Q: What does DFT-HSE06 give for Ho2O2S [P-3m1]?
A: The lattice thermal conductivity along the a axis at 300 K from the Boltzmann transport equation with HSE06 is 16.52 W m-1 K-1, the lattice thermal conductivity along the b axis at 300 K from the Boltzmann transport equation with HSE06 is 16.52 W m-1 K-1, the lattice thermal cond. κ$_{latt}$ ∥ c (T = 300 K, HSE06, Boltzmann eq.) is 10.92 W m-1 K-1, the phonon mean free path at 50% cumulative lattice thermal conductivity at 300 K (BTE, HSE06) is 54.0 nm, the isotropic average of κ$_l$ at 300 K in the absence of isotopic disorder (HSE06 Boltzmann transport calculation) is 14.69 W m-1 K-1 and the fraction of the scattering of heat-carrying phonons arising from four-phonon (4ph) processes in an HSE06 Boltzmann transport calculation at 300 K is 4.3 %.

Q: What does DFT-HSE06 give for Mg$_2$GaSbN$_4$ [#31]?
A: The lattice thermal conductivity along the a axis at 300 K from the Boltzmann transport equation with HSE06 is 76.90 W m-1 K-1, the lattice thermal conductivity along the b axis at 300 K from the Boltzmann transport equation with HSE06 is 50.33 W m-1 K-1, the lattice thermal cond. κ$_{latt}$ ∥ c (T = 300 K, HSE06, Boltzmann eq.) is 63.06 W m-1 K-1, the phonon mean free path at 50% cumulative lattice thermal conductivity at 300 K (BTE, HSE06) is 337.8 nm, the isotropic average of κ$_l$ at 300 K in the absence of isotopic disorder (HSE06 Boltzmann transport calculation) is 66.44 W m-1 K-1 and the relative weight of four-phonon processes in the scattering of heat-conducting phonons at 300 K with the HSE06 hybrid functional is 2.43 %.

Q: What does DFT-HSE06 give for spinel MgSc$_2$Te$_4$?
A: The lattice thermal conductivity along the a axis at 300 K from the Boltzmann transport equation with HSE06 is 4.07 W m-1 K-1, the lattice thermal conductivity along the b axis at 300 K from the Boltzmann transport equation with HSE06 is 4.07 W m-1 K-1, the lattice thermal cond. κ$_{latt}$ ∥ c (T = 300 K, HSE06, Boltzmann eq.) is 4.07 W m-1 K-1, the phonon mean free path at 50% cumulative lattice thermal conductivity at 300 K (BTE, HSE06) is 84.7 nm, the isotropic average of κ$_l$ at 300 K in the absence of isotopic disorder (HSE06 Boltzmann transport calculation) is 4.13 W m-1 K-1 and the fraction of the scattering of heat-carrying phonons arising from four-phonon (4ph) processes in an HSE06 Boltzmann transport calculation at 300 K is 11.6 %.

Q: What does DFT-HSE06 give for ZnBeO$_2$ [#122]?
A: The lattice thermal conductivity along the a axis at 300 K from the Boltzmann transport equation with HSE06 is 27.57 W m-1 K-1, the lattice thermal conductivity along the b axis at 300 K from the Boltzmann transport equation with HSE06 is 27.57 W m-1 K-1, the lattice thermal cond. κ$_{latt}$ ∥ c (T = 300 K, HSE06, Boltzmann eq.) is 23.82 W m-1 K-1, the phonon mean free path at 50% cumulative lattice thermal conductivity at 300 K (BTE, HSE06) is 160.8 nm, the isotropic average of κ$_l$ at 300 K in the absence of isotopic disorder (HSE06 Boltzmann transport calculation) is 27.78 W m-1 K-1 and the fraction of the scattering of heat-carrying phonons arising from four-phonon (4ph) processes in an HSE06 Boltzmann transport calculation at 300 K is 3.7 %.